Computed values

compound	symmetry	case	method	remark	result
aqueous cleavage of the Si-O bond of SiH(SiH3)2-OH (a cluster model of silicon) by F⁻	-	3 extra explicit H2O, [etchant] = 1 M, associative pathway	LC-ωPBE-D3(BJ)/SMD//B3LYP-D4	this method missed its lab check	maximum Gibbs energy rise from the reactants or any minimum to a later transition state at 25 °C 89.4 kJ/mol; log₁₀(k_TST/s⁻¹) per bond (25 °C, [etchant] = 1 M) -2.9
Hf	P63/mmc	I3 (T2) stacking fault on (0001)	LDA on r2SCAN geometries	not checked against measurements	planar fault energy 430 mJ/m²
gas-phase reaction Si(CH3)3(NHSi(CH3)3) + Si(NH2)4 → Si(CH3)3(NH2) + Si(CH3)3(NHSi(NH2)3)	-	second reactant: a molecular model of an amino group; surface modeled: silicon nitride	transition-state theory with Eckart tunneling on ωB97M-V//ωB97X-D3(BJ)	not checked against measurements; part of the path wasn't followed, so the barrier may be higher	common logarithm of the high-pressure limiting rate coefficient in cm³ molecule⁻¹ s⁻¹ at 100 °C -34.5; common logarithm of the high-pressure limiting rate coefficient in cm³ molecule⁻¹ s⁻¹ at 200 °C -30.9; common logarithm of the high-pressure limiting rate coefficient in cm³ molecule⁻¹ s⁻¹ at 300 °C -28.5; common logarithm of the high-pressure limiting rate coefficient in cm³ molecule⁻¹ s⁻¹ at 400 °C -26.8
reaction N2H4* → 2 NH2* on Ru(0001) precovered with 1.3 (EtCp) per nm²	-	1.59 nm² surface supercell	r2SCAN+rVV10//rev-vdW-DF2	the same calculation in rev-vdW-DF2 missed its lab check on clean surfaces' barriers	energy barrier for the surface reaction from the adsorbed initial state 0.42 eV; activation energy of the reverse reaction from the separately adsorbed products 2.14 eV
InGaZnO4 in a low-density amorphous state at 5.53 g/cm³	-	Ga atom (neighbours O at 1.83, 1.83, 1.85 and 1.88 Å; nearest metal Zn at 3.06 Å; 3.59 Å from the defect) at interstitial H (charge 0; as H on metal; nearest metals Zn at 1.7 Å, Zn at 1.8 Å, Ga at 3.1 Å, Zn at 3.4 Å and Ga at 3.6 Å)	HSE06 on r2SCAN geometries	a learned potential made the glass; the structure isn't a minimum in HSE06; this method's Ga and In couplings were 30 to 70% too small in two measured radicals; the isotropic part lacks core polarization; this form is never the stable one in HSE06	a_iso for ⁶⁹Ga -46.6 MHz; principal hyperfine parameter Aii(⁶⁹Ga), smallest by absolute value -45.2 MHz; principal value of A(⁶⁹Ga) with the second-largest magnitude -46.9 MHz; principal ⁶⁹Ga hyperfine coupling constant of largest magnitude -47.8 MHz
gaseous CrF4	-	-	PBE0-D3(BJ)	-	Cr-F bond distance, center to ligand 1.699 Å; q_IAO of the central Cr 1.85 e; q_Bader(Cr), central atom 2.27 e
HCl on α-quartz SiO2(0001) with 9.7 geminal silanols per nm²	-	0.70 intact molecules per nm²	r2SCAN+rVV10	-	closest H···O hydrogen-bonding contact, adsorbate Cl-H as donor 1.62 Å; largest Δr(Cl–H) upon adsorption 0.058 Å
HfO2 in space group Pca2₁ (No. 29)	-	in-plane lattice fixed to the polar phase's (101) plane at +2% biaxial strain, most stable orientation of this phase	HSE06 on r2SCAN+rVV10 geometries	not checked against measurements	highest occupied electronic level measured from that of the polar Pca2_1 film, with energies lined up at the anions 0.00 eV; conduction band minimum relative to that of the polar Pca21 film (aligned at the anions) 0.00 eV